Computed values

We ran r²SCAN+rVV10 on a surface O atom (bonded to 2 Zn, and to Zn of the adsorbate; 0.2 Å above the adsorbate-free surface's top heavy atom) beside the adsorbed product of the step O-ZnEt* + H2O → O-Zn(OH)* + C2H6 (earlier: ZnEt2 binds at O-H and loses Et as C2H6) on hydroxyl-covered wurtzite-type ZnO(0001) bearing 5.6 bridge-bonded OH groups per square nanometer (0.92 nm⁻² coverage) (remark: the slab has an unscreened polarization field; the product may have lower forms) and found that its shortest O–Zn bond is 2.03 Å, its longest O-Zn bond distance is 2.04 Å and its d(O–Zn_ads) is 1.85 Å.

We ran r²SCAN+rVV10 on a surface O atom (bonded to 3 Zn, and to Al of the adsorbate; 1.6 Å below the adsorbate-free surface's top heavy atom) beside reacted AlEt3 (split into C4H10Al (on O) and C2H5 (on Ga)) on pristine surface of amorphous InGaZnO4 (0.86 nm⁻² coverage) (remark: one small patch, and a learned potential made the glass; other products may be lower) and found that its shortest O–Zn bond is 1.85 Å, its longest O-Zn bond distance is 2.13 Å and its d(O–Al_ads) is 1.87 Å.